MnRh2Cd4 [P4/mmm] by SevenNet-l3i5 (machine-learned potential) → bulk modulus B 88 GPa
monoclinic Ge$_{3}$Sn$_{2}$Se$_{2}$Te$_{3}$ [C2/m] by GGA-PBEsol → bulk modulus B 52 GPa
cubic Ta$_{3}$Ba$_{4}$LiO$_{12}$ [Im-3m] by SevenNet-0 (machine-learned potential) → bulk modulus B 128 GPa
tetragonal HfScP [P4/nmm] by r²SCAN → bulk modulus B 118 GPa
9R elemental lithium [R-3m] by MACE-MPA-0 (machine-learned potential) → bulk modulus B 14 GPa; vs experiment: Li (Im-3m): bulk modulus = 11.8 GPa (298 K, isothermal)
NaCrSe2 [P-3m1] by r²SCAN → bulk modulus B 53 GPa
monoclinic Zn$_{4}$Hg$_{6}$Se$_{2}$TeS$_{7}$ [Pm] by Stillinger-Weber (force field) → bulk modulus B 72 GPa
trigonal Al$_{3}$Ni$_{5}$ [P3m1] by PET-OMat-S (machine-learned potential) → bulk modulus B 146 GPa
tetragonal GaBN$_{2}$ [P-4m2] by PET-MAD-S 1.6+D3(BJ) (machine-learned potential) → bulk modulus B 278 GPa
SrHOI [P63mc] by SevenNet-0 (machine-learned potential) → bulk modulus B 31 GPa
rhombohedral BiSnTl [R3m] by PET-OMat-S (machine-learned potential) → bulk modulus B 17 GPa
orthorhombic Ni$_{7}$CoB$_{4}$ [Cmm2] by r²SCAN → bulk modulus B 275 GPa
hexagonal AuAgCs$_{2}$Se$_{2}$ [P-6m2] by vdW-DF3-opt1 → bulk modulus B 35 GPa
cubic Ga$_{2}$Mn$_{6}$C [Fm-3m] by PET-OMat-S (machine-learned potential) → bulk modulus B 94 GPa
trigonal Al$_{6}$Cu$_{2}$AgNi [P3m1] by PET-OMat-S (machine-learned potential) → bulk modulus B 105 GPa
orthorhombic SnAl$_{5}$Sr$_{4}$ [Amm2] by GGA-PBEsol → bulk modulus B 34 GPa